DFT results

| compound | case | method | remark | energy of the crystal that it was cut from relative to the bulk monoclinic (P21/c) phase [meV per cation] |
|---|---|---|---|---|
| freestanding polar orthorhombic (Pmn2_1) HfO2 (100) slab with 7 cation layers | indexed with a = 3.4 Å, b = 5.1 Å, c = 3.8 Å, no adsorbates | r2SCAN on r2SCAN+rVV10 geometries | not checked against measurements | 125.0 |
| substrate-free ZrO2 film 4 cation layers thick, cut parallel to the (010) plane of the non-polar Pbcn crystal | indexed with a = 5.0 Å, b = 5.6 Å, c = 5.2 Å, no adsorbates | r2SCAN on r2SCAN+rVV10 geometries | not checked against measurements | 125.9 |
| t-Hf0.5Zr0.5O2 (110) slab in vacuum (P42/nmc, 6 cation layers) | indexed on a 3.6 × 3.6 × 5.2 Å cell, Hf and Zr in alternate planes, 1×2 cell, bare, held to its symmetry | r2SCAN+rVV10 | not checked against measurements | 94.9 |